Within mBEEF, rhombohedral Rh<sub>2</sub>Pd<sub>3</sub> (#166) (uniaxially strained by -0.8% along [1-100]) is found to have a mean density of states in a window of roughly ±0.2 eV centred on E<sub>F</sub> of 1.574 states/eV per atom.
Within r2SCAN+rVV10, trigonal CdB<sub>2</sub>O<sub>3</sub>F<sub>2</sub> (#157) is found to have a directionally averaged hole effective mass (harmonic mean) of 1.738 mₑ.
rhombohedral BaSrIrMg (#160) was studied in HSE06 hybrid DFT, where its calculated band gap equals 0.00 eV.
orthorhombic Ni<sub>2</sub>Fe<sub>3</sub>Co<sub>2</sub> (#44) was studied in MEAM (force field), where its atomic volume equals 11.4 Å³/atom.
Within TM, Sn7S3SeTe3 (R3m) is found to have a calculated band gap of 0.00 eV.
rhombohedral Pd<sub>3</sub>Cu<sub>2</sub> (#166) was studied in HISS, where its calculated band gap equals 0.00 eV.
Within DFT (PBEsol), cubic FeIr<sub>3</sub> (#221) (uniaxially strained by +1.6% along [001]) is found to have a calculated band gap of 0.00 eV.
Within DFT (PBEsol), tetragonal Ti<sub>2</sub>Cu<sub>2</sub>GeSiSb<sub>2</sub> (#115) (using the Zr<sub>2</sub>Cu<sub>2</sub>GeSiSb<sub>2</sub> cell parameters) is found to have a B<sub>0</sub> of 73 GPa.
Within EAM (force field), tetragonal NiAg<sub>8</sub> (#139) (remark: without LO-TO splitting) is found to have a highest-frequency Γ mode without LO–TO splitting of 165 cm⁻¹.
V2MoZrN4 (P-6m2) was studied in MACE-MPA-0 (machine-learned potential), where its lowest zone-center optical phonon frequency (negative if imaginary) equals 115.4 cm⁻¹.
Within MACE-MPA-0 (machine-learned potential), tetragonal SnAsO<sub>4</sub> (#119) (remark: without LO-TO splitting) is found to have a highest-frequency Γ mode without LO–TO splitting of 646 cm⁻¹.
Within SevenNet-l3i5 (machine-learned potential), monoclinic HfZr<sub>2</sub>Pd<sub>4</sub>As<sub>4</sub> (#6) is found to have a formation energy per atom of -0.84 eV atom⁻¹.